Simulation summary

| formula | system | theory | remark | reaction energy (each species adsorbed separately) [eV] |
|---|---|---|---|---|
| the reaction BH3* + Cl* → BH2* + HCl* on Mo(110) precovered with 5.3 Cl per nm² | 1.12 nm² cell | rev-vdW-DF2 | not checked against measurements; the layer rearranges into a higher form than its reference, and a lower one may exist; an adsorbed state may be short-lived | 1.60 |